DFT results

r²SCAN+rVV10 gives mixed H/I-terminated Si(111), made from the one-H-per-top-Si-atom surface by replacing 5.2 H per nm² with I (1.15 nm² surface cell) (remark: this method missed its lab check on level shifts) a ΔE_vac vs. the unmodified surface (referenced to the potential deep in the slab) of 0.41 eV.
rev-vdW-DF2//r²SCAN+rVV10 gives an otherwise bare amorphous HfO2 slab carrying 2.5 adsorbed HF per nm² (1.20 nm² surface cell) (remark: a rebuilt layer, which a real surface needn't reach; one patch of a glass that a learned potential made) a ΔE_vac vs. the unmodified surface (referenced to the potential deep in the slab) of -0.65 eV.
r²SCAN+rVV10 gives the initially bare AlN(10-10) surface at HBr coverage of 2.2 nm⁻² (0.93 nm² surface cell) a ΔE_vac vs. the unmodified surface (referenced to the potential deep in the slab) of 0.99 eV.
r²SCAN+rVV10 predicts that initially bare amorphous InGaZnO4, after replacing 3.4 O per nm² by 2 Cl each (1.16 nm² cell) (remark: a rebuilt layer, which a real surface needn't reach; one patch of a glass that a learned potential made) has a ΔE_vac vs. the unmodified surface (referenced to the potential deep in the slab) of 0.45 eV.